First-principles data

With a calculation of effective masses (r2SCAN on HSE06's structure, without spin-orbit coupling), we obtain for SrHfN<sub>2</sub> in P4/nmm, No. 129 (remark: or more) a heaviest principal electron mass of 50 mₑ.